Calculated properties

| Compound | Method | Shortest Hf–O bond distance to the departing ligand in the reactant [Å] | Longest Hf-O(leaving ligand) distance in the reactant geometry [Å] | sum of Wiberg-Mayer bond orders to the leaving ligand | q_Bader(leaving ligand) in the reactant [e] | non-ZPE-corrected dissociation energy to fragments in their unrelaxed geometries [kJ mol⁻¹] |
|---|---|---|---|---|---|---|
| gas-phase reaction Hf(NMe2)3(O2CH) → Hf(NMe2)3 + O2CH | PBE0-D3(BJ) | 2.247 | 2.310 | 0.68 | -0.78 | 592 |
| gas-phase reaction HfCl3(O2CH) → HfCl3 + O2CH | PBE0-D3(BJ) | 2.151 | 2.223 | 0.87 | -0.69 | 581 |